{"formula": "K4CdZnSn2", "sg": "C2/m", "xc": "PBEsol", "avg. NN distance at the K site (15 neighbors) [Å]": 3.938}